formula	system	theory	remark	adsorption energy before reaction (negative if bound) [eV]	reaction energy (from the separated reactants to the separated products) [eV]	reaction energy (from the separated reactants to the adsorbed products, before desorption) [eV]	desorption energy of the gaseous product [eV]
Si(100)-(2×1), with one H on each dimer atom	reaction Si-H* + Si2Cl6 → Si-Si(SiCl3)Cl2* + HCl (ligand exchange on a hydrogen-ended surface; SiCl3 = trichlorosilyl), 1.18 nm² cell	ωB97M-V//r²SCAN+rVV10 with a CCSD(T) cluster correction	not checked against measurements	-0.63	0.22	0.22	0.00